First-principles data

- Ca4Ir4RuAu3 (P2/m): PET-OMat-S (machine-learned potential) GH 46.18 GPa, VRH Young's modulus 122.6 GPa, maximum zone-centre phonon frequency ω_max of the modelled cell 224.8 cm⁻¹, ΔH_mix relative to CaIrAu (Imma) and CaIrRu (Imma) -11.45 meV/atom, Poisson's ratio (Hill) 0.327, longitudinal wave speed cL in a polycrystal 3.924 km/s
- Pt6CuNi3Al6 (I4mm): PET-OMat-S (machine-learned potential) GH 55.92 GPa, VRH Young's modulus 149.8 GPa, maximum zone-centre phonon frequency ω_max of the modelled cell 417.1 cm⁻¹, ΔH_mix relative to Pt3Cu2Al3 (P4mm) and Pt3Ni2Al3 (P4mm) -14.79 meV/atom, Poisson's ratio (Hill) 0.340, longitudinal wave speed cL in a polycrystal 4.468 km/s